When SnHgSeTe (R3m, #160) is calculated with DFT-LDA (remark: doubtful: it includes the strain energy of another functional's geometry), the energy per atom referenced to the Amm2 structure is -106.9 meV/atom.